With rMGGAC, we obtain for a FrCrSe2(11-20) slab (space group R3m) (3.9 Å thick) (remark: doubtful) a work function of 3.38 eV. Calculations on a Ga2Al3O8(100) slab (space group C2/m) (9.0 Å thick) with HISS yield a work function of 8.26 eV. Calculations on a La2Zn3Al6(10-10) slab (space group P-62m) (6.7 Å thick) with DFT (PBEsol) yield a work function of 3.74 eV. With DFT (PBEsol), we obtain for a LaYBiTe(11-20) slab (space group R3m) (4.5 Å thick) a work function of 3.20 eV.